Calculated properties

[HSE06] Ag1 Bi1 Ca1 Sr1 (F-43m, No. 216) (remark: doubtful: it includes the strain energy of another functional's geometry): formation energy = -0.66 eV per atom
[HSE03] Ni1 Si1 V1 (C2/m, No. 12): computed energy gap = 0.00 eV
[HSE06] ordered Ba₂Zn₀.₅Cd₀.₅ (Cmmm, No. 65), under biaxial strain of -4.5% in the (001) plane, other dimensions fixed: computed energy gap = 0.00 eV
[PET-MAD-S 1.6 (machine-learned potential)] C1 Ge3 Si2 (I-4m2, No. 119), under biaxial strain of -1% in the (001) plane: atomic volume = 17.8 Å^3/atom
[r2SCAN] Cd1 Mg1 Te7 Zn5 (Cm, No. 8): atomic volume = 30.2 Å^3/atom
[AM05] AuAlS2 (R-3m): direction-averaged hole mass m_h (harmonic mean) = 0.613 m₀
[r2SCAN] B8 Hf1 V3 (P6/mmm, No. 191): ρ = 6.986 g/cc, mean nearest-neighbour distance = 1.946 Å, cell length a = 3.027 Å, lattice parameter c = 12.52 Å, average distance from the Hf site to its 12 nearest neighbors = 2.482 Å
[PBEsol] KCd2AlSe4 (I-4), at 2 GPa (remark: doubtful): one-third of the trace of the high-frequency dielectric tensor = 6.000, n_avg (long-wavelength limit, mean over directions) = 2.450